Computed values

At the r²SCAN level, a neutral V_Cd center (site 4 of 4) in Cd4HgZnS6 (cadmium mercury zinc sulfide) in P3m1, #156 (supercell size: 36 atoms) (remark: doubtful: the moment doesn't fit the electron count, so bands are partly filled on this k-mesh) shows a total spin moment m_s of the cell of 0.873 Bohr magnetons and a maximum spin magnetic moment on a single atom of 0.135 Bohr magnetons.
At the HSE level, the (001) facet of Nb-Mo-Co compound Nb6Mo5Co in Immm, #71 (13.5 Å thick) shows an electron work function of 4.7 eV.
According to PET-MAD-S 1.6 (machine-learned potential), In3GaSb4 (indium gallium antimonide) in Amm2, #38 has a shear modulus (VRH average) of 14.65 GPa, a VRH Young's modulus of 39.29 GPa, an ω_max(Γ) of the simulation cell of 200.1 cm⁻¹, an isotropic Poisson ratio (VRH) of 0.341, a hardness (Vickers, empirical estimate) of 2.212 GPa and a longitudinal wave speed c_L in a polycrystal of 3.383 km s⁻¹.
According to HSE, Hg substituting for In in MgLaZnIn in F-43m (25% Hg) has a calculated gap between the highest occupied and lowest unoccupied levels of 0.000 eV.
At the r²SCAN level, the (11-20) facet of Mn-Fe-Co compound MnFe3Co3 in R3m, #160 (6.1 Å thick) shows a magnetic moment per atom of 2.6 Bohr magnetons per atom.
According to LDA, the (010) surface of Ti4FeNi in Cmmm (14.3 Å film) has an electronic DOS in a window of about ±0.2 eV centered on the Fermi energy of 1.551 states/eV per atom and a maximum spin magnetic moment on a single atom of 0.000 Bohr magnetons.
According to r²SCAN+rVV10, a neutral In_P center in In5NP4 in I-4, #82 (pure-element reservoirs, 30-atom supercell) (remark: doubtful: it includes the strain energy of another functional's geometry) has a ΔE_f of 2.7 eV.
According to OFR2, a La_Ca center (next to 4 Ca and 12 Pd) in Ba-Ca-Pd compound BaCa3Pd8 in P3m1, #156 (1 out of 9) has an electronic DOS in a window of about ±0.4 eV centered on the Fermi energy of 0.404 states/eV per atom.
At the GGA-PBEsol level, NaBGeO4 in I-4, #82 shows a lowest Γ-point phonon frequency excluding acoustic modes (imaginary reported as negative) of 158.8 cm⁻¹.
At the r²SCAN level, AgGaTeSe in I212121, #24 shows a volume per atom of 28 Å^3/atom.
According to r²SCAN+SOC, the HfNbCN(11-20) surface in P3m1, #156 (4.7 Å thick) has an electronic DOS in a window of about ±0.2 eV centered on the Fermi energy of 0.691 states/eV per atom.
At the vdW-DF2 level, Br substituting for Te in La3RuTe in C2/m (1 in 6) (remark: doubtful: the cells may differ in a second way, such as a distortion that only some of them made, so their differences needn't come from the stated change) shows an electronic DOS in a window of about ±0.4 eV centered on the Fermi energy of 0.762 states/eV per atom.